In2GeGa2Te5 in R3m (-1% biaxial strain in the (0001) plane) was studied in PET-OMat-S (machine-learned potential), where its strain energy equals 1.370 meV atom⁻¹ and its mean in-plane stress σ∥ (positive = tensile) equals -0.755 GPa.
Al2Cu in P-3m1 (+1.5% biaxial strain in the (11-20) plane) was studied in PET-OMat-S (machine-learned potential), where its strain energy equals 3.365 meV atom⁻¹ and its mean in-plane stress σ∥ (positive = tensile) equals 2.578 GPa.
AlBNP in P3m1 (+1% biaxial strain in the (0001) plane) was studied in PBE, where its strain energy equals 2.909 meV atom⁻¹ and its mean in-plane stress σ∥ (positive = tensile) equals 4.059 GPa.
Al2SeS in P-6m2 (-0.75% biaxial strain in the (0001) plane) was studied in r2SCAN+rVV10, where its strain energy equals 1.158 meV atom⁻¹ and its mean in-plane stress σ∥ (positive = tensile) equals -1.036 GPa.
Within PBE, an isolated sheet of LaOBiS2 (+2% biaxial strain in its plane) is found to have a strain energy of 8.108 meV atom⁻¹ and a mean normal membrane stress (tension positive) of 4.002 N/m.
glaserite-type K3NaCr2O8 (+2% uniaxial strain along [0001]) was studied in r²SCAN, where its strain energy equals 1.259 meV atom⁻¹ and its uniaxial stress (tension positive) equals 1.440 GPa.
Al4P3As in Amm2 (-2.4% biaxial strain in the (001) plane) was studied in GFN1-xTB (tight binding), where its strain energy equals 8.010 meV atom⁻¹ and its mean in-plane stress σ∥ (positive = tensile) equals -2.573 GPa.
In2PAs in P3m1 (+1% biaxial strain in the (0001) plane) was studied in LDA, where its strain energy equals 2.081 meV atom⁻¹ and its mean in-plane stress σ∥ (positive = tensile) equals 1.260 GPa.
Cu3In4 in I4/mmm (+3% biaxial strain in the (100) plane) was studied in PET-OMat-S (machine-learned potential), where its strain energy equals 7.024 meV atom⁻¹ and its mean in-plane stress σ∥ (positive = tensile) equals 1.986 GPa.
Within rev-vdW-DF2, ZrTi3O8 in P-4m2 (-2.4% biaxial strain in the (110) plane) is found to have a strain energy of 9.207 meV atom⁻¹ and a mean in-plane stress σ∥ (positive = tensile) of -4.999 GPa.
Au2PbP2 in Cmcm (-1.5% biaxial strain in the (010) plane) was studied in PET-OMat-S (machine-learned potential), where its strain energy equals 4.635 meV atom⁻¹ and its mean in-plane stress σ∥ (positive = tensile) equals -2.315 GPa.
CdZn2S3 in P3m1 (-1.2% uniaxial strain along [1-100]) was studied in PET-OMat-S (machine-learned potential), where its strain energy equals 0.665 meV atom⁻¹ and its uniaxial stress (tension positive) equals -0.820 GPa.
ScInN2 in P-3m1 (-1.2% uniaxial strain along [0001]) was studied in PET-MAD-S 1.6 (machine-learned potential), where its strain energy equals 1.812 meV atom⁻¹ and its uniaxial stress (tension positive) equals -4.160 GPa.
IrCo3GeSi3 in R3 (+3% uniaxial strain along [11-20]) was studied in SevenNet-0 (machine-learned potential), where its strain energy equals 4.607 meV atom⁻¹ and its uniaxial stress (tension positive) equals 3.897 GPa.
Within r²SCAN, NaCl-type silver chloride (+2.4% biaxial strain in the (111) plane, other dimensions held) is found to have a strain energy of 5.726 meV atom⁻¹ and a mean in-plane stress σ∥ (positive = tensile) of 2.284 GPa.
Within PET-OMAD-S+D3(BJ) (machine-learned potential), SrCaO2 in P-6m2 (-1% uniaxial strain along [1-100]) is found to have a strain energy of 0.698 meV atom⁻¹ and a uniaxial stress (tension positive) of -1.468 GPa.
Cd4SSeTe2 in Pm (-2.4% biaxial strain in the (001) plane) was studied in PET-OMAD-S (machine-learned potential), where its strain energy equals 7.040 meV atom⁻¹ and its mean in-plane stress σ∥ (positive = tensile) equals -1.544 GPa.
Within PET-OMat-S (machine-learned potential), Ti7C3N4 in I4mm (+1% biaxial strain in the (001) plane) is found to have a strain energy of 3.353 meV atom⁻¹ and a mean in-plane stress σ∥ (positive = tensile) of 5.312 GPa.
Within PBE, a sheet of HfSnSe2Te2 (-3% biaxial strain in its plane) (remark: doubtful) is found to have a strain energy of 17.82 meV atom⁻¹.
W2Mo2SSe7 in P3m1 (-1.5% biaxial strain in the (0001) plane) was studied in PET-MAD-S 1.6+D3(BJ) (machine-learned potential), where its strain energy equals 6.424 meV atom⁻¹ and its mean in-plane stress σ∥ (positive = tensile) equals -3.444 GPa.
Within CHGNet 0.3.0 (machine-learned potential), TiMoN2 in P-6m2 (+2% biaxial strain in the (0001) plane, other dimensions held) is found to have a strain energy of 11.50 meV atom⁻¹ and a mean in-plane stress σ∥ (positive = tensile) of 8.581 GPa.
Within PBEsol, InGa2Al2N5 in Cm (+1.6% uniaxial strain along [001]) is found to have a strain energy of 1.365 meV atom⁻¹ and a uniaxial stress (tension positive) of 2.443 GPa.
Within SevenNet-0 (machine-learned potential), corundum-type indium oxide (+1% biaxial strain in the (10-10) plane) is found to have a strain energy of 1.635 meV atom⁻¹ and a mean in-plane stress σ∥ (positive = tensile) of 1.974 GPa.
Pb3Ti2SnO9 in P4mm (-1.5% biaxial strain in the (001) plane) was studied in HSE06 (remark: doubtful: it includes the strain energy of another functional's geometry), where its strain energy equals -2.555 meV atom⁻¹.
RuCoSi2 in P4/mmm (-1.5% biaxial strain in the (001) plane) was studied in SevenNet-l3i5 (machine-learned potential), where its strain energy equals 1.462 meV atom⁻¹ and its mean in-plane stress σ∥ (positive = tensile) equals -1.230 GPa.
Ta2NbVO10 in Pm (-1% biaxial strain in the (100) plane) was studied in PBE, where its strain energy equals 3.660 meV atom⁻¹ and its mean in-plane stress σ∥ (positive = tensile) equals -3.991 GPa.
K4CuAlF8 in C2/m (-3% biaxial strain in the (001) plane, other dimensions held) was studied in PET-OMat-S (machine-learned potential), where its strain energy equals 9.952 meV atom⁻¹ and its mean in-plane stress σ∥ (positive = tensile) equals -3.558 GPa.
An isolated sheet of GeS2 (germanium disulfide) (+0.8% biaxial strain in its plane) was studied in SevenNet-l3i5 (machine-learned potential), where its strain energy equals 0.919 meV atom⁻¹ and its mean normal membrane stress (tension positive) equals 0.443 N/m.
IrMoO5 in Amm2 (+1.6% biaxial strain in the (001) plane, other dimensions held) was studied in PET-OMat-S (machine-learned potential), where its strain energy equals 10.63 meV atom⁻¹ and its mean in-plane stress σ∥ (positive = tensile) equals 7.584 GPa.
Within GFN1-xTB (tight binding), white tin (tin) (+1% biaxial strain in the (001) plane) is found to have a strain energy of 3.483 meV atom⁻¹ and a mean in-plane stress σ∥ (positive = tensile) of 2.535 GPa.
Within optB88-vdW, Ga2AlAsSb2 in Imm2 (+4.5% shear strain between [001] and [100]) is found to have a strain energy of 6.788 meV atom⁻¹ and a tangential stress of 1.733 GPa.
Within PBE, Hf3ZrO8 in P-42m (-2.25% biaxial strain in the (001) plane) is found to have a strain energy of 20.38 meV atom⁻¹ and a mean in-plane stress σ∥ (positive = tensile) of -13.06 GPa.